Computed values

An In atom (with a share of the trapped electrons; neighbours O at 2.17, 2.19, 2.26, 2.37 and 2.55 Å; nearest metal Ga at 2.79 Å; 3.07 Å from the defect) at interstitial H (charge -1; as a hydroxyl; nearest metals Ga at 2.6 Å, Zn at 2.6 Å, Zn at 2.8 Å, In at 2.9 Å and In at 3.1 Å) in a-InGaZnO4 was studied in r2SCAN meta-GGA (remark: a learned potential made the glass; metals trap two of the electrons, and in HSE06 such forms are almost never as stable as charge +1), where its increase in s-electron count within the atomic sphere relative to the same atom without the defect equals 0.08.